Compound	Symmetry	System	Theory	Remark	Result
Cu3LiO6Ti2	C2/m	-	DFT-HSE06	-	computed least direct gap 2.66 eV; density 4.83 g/cm³; energy above competing phases -10 meV/atom
InVW8	R3m	-	DFT-r2SCAN	-	volume 16.1 Å³ per atom
O6SrTa2	P-31m	(11-22) slab	DFT-r2SCAN	-	surface energy 0.88 J/m²
Lu3Ni2Y3	Pmc21	-	DFT-r2SCAN	-	shear modulus 21 GPa; Young's modulus 56 GPa
Pd5Tl3	Pmma	(012) slab	DFT-r2SCAN	-	surface energy 0.97 J/m²
Bi2In4SnTe	I-42m	-	r2SCAN+rVV10	-	net moment 0.00 μB per atom
Cl8FGdLa23O31	Cm	-	DFT-r2SCAN	-	density 5.39 g/cm³; energy above competing phases 49 meV/atom; cohesive energy 6.60 eV/atom
AlCu2LaS4	P3121	-	DFT-HSE06	-	computed band gap 2.04 eV
CrB-type YSi	Cmcm	(010) surface	DFT-r2SCAN	-	work function 2.32 eV
AlIn3S6	R3	-	DFT-r2SCAN	-	energy of formation -0.85 eV per atom
CsH3O4Ti	R-3m	-	DFT-HSE06	-	computed band gap 6.49 eV
Co3KO6	Cmcm	-	DFT-r2SCAN	-	volume 12.8 Å³ per atom
B16PtRu7	Imm2	-	DFT-r2SCAN	-	net moment 0.00 μB per atom
Ge7O16Zr	C2	-	DFT-HSE06	-	net moment 0.00 μB per atom
Cs6F34NbO2Ta5	P1	-	r2SCAN+rVV10	-	net moment 0.00 μB per atom
Y18MnMo5O36	P1	-	r2SCAN+U	the magnetic order is undecided	net moment 0.05 μB per atom
Au2C2Ta3	R-3m	-	r2SCAN, quasi-harmonic to first order	-	mean linear thermal expansion at 300 K by r2SCAN 7.5 10⁻⁶/K; mean Grüneisen parameter at 300 K by r2SCAN 1.97; thermal pressure coefficient at 300 K by r2SCAN 4.84 MPa/K; thermal expansion along a at 300 K by r2SCAN 2.3 10⁻⁶/K; thermal expansion along b at 300 K by r2SCAN 2.3 10⁻⁶/K; thermal expansion along c at 300 K by r2SCAN 17.9 10⁻⁶/K
NbRh3Pd2	C2/m	no spin	DFT-r2SCAN	-	volume 14.6 Å³ per atom
Ag7F32GdO8TiV7	P1	-	DFT-r2SCAN	the magnetic order is undecided	net moment 0.14 μB per atom
InNa26Nb7O32	P1	-	DFT-r2SCAN	-	energy of formation -2.27 eV per atom
Pd4S	C2/m	-	DFT-r2SCAN	-	net moment 0.00 μB per atom
Ni2O7Y2	Fd-3m	(211) slab, spin polarization neglected	r2SCAN+U	-	work function 5.26 eV
As4BaCsIr4	P4/mmm	-	DFT-r2SCAN	-	net moment 0.00 μB per atom
GeSi7	I213	-	the study of doping limits (r2SCAN+rVV10, against HSE06's band edges)	-	n-type doping limit below the conduction-band bottom -1.14 eV; p-type doping limit above the valence-band top -1.39 eV